Calculated properties

- a-InGaZnO4 cooled at a rate of 3 × 10¹² K/s, Ga atom (bonded to 4 O; 2.47 Å from the defect) at an O vacancy with one H 2.9 Å away (charge -1; as H on metal; the missing O was bonded to 3 In; the metals nearest to the vacant site are In at 1.9 Å, In at 1.9 Å, In at 2.0 Å, Zn at 2.9 Å and Ga at 3.5 Å): LAK on r2SCAN geometries (remark: such values missed their lab check; a learned potential made the glass; metals trap two of the electrons, and in HSE06 such forms are almost never as stable as charge +1; includes a lasting rearrangement of the glass) nuclear quadrupole coupling constant C_Q of ⁷¹Ga 27.1 MHz
- Ga2O3 (amorphous), Ga atom (bonded to 5 O at 1.91 to 2.03 Å), defect-free, quenched sample 6: r2SCAN with semicore states (remark: such values missed their lab check; a learned potential made the glass) nuclear quadrupole coupling constant C_Q of ⁷¹Ga 17.6 MHz
- amorphous Ga-Zn oxide (Ga:Zn = 5:1), Ga atom (bonded to 4 O; 2.39 Å from the defect) at interstitial H (charge -1; as a hydroxyl; nearest metals Ga at 2.4 Å, Zn at 2.5 Å, Zn at 2.5 Å, Ga at 2.6 Å and Ga at 2.7 Å): HSE06 on r2SCAN geometries (remark: such values missed their lab check; a learned potential made the glass; metals trap two of the electrons; includes a lasting rearrangement of the glass) nuclear quadrupole coupling constant C_Q of ⁷¹Ga 13.5 MHz
- amorphous In-Ga oxide (In:Ga = 1:2), Ga atom (bonded to 5 O; to 6 O without the defect; 2.01 Å from the defect) at an O vacancy (charge +2; the missing O was bonded to 2 In and 1 Ga; nearest metals Ga at 2.0 Å, In at 2.1 Å, In at 2.5 Å, In at 3.0 Å and In at 3.2 Å): LAK on r2SCAN geometries (remark: such values missed their lab check; a learned potential made the glass; the sign means little, as η is near 1) nuclear quadrupole coupling constant C_Q of ⁷¹Ga 17.2 MHz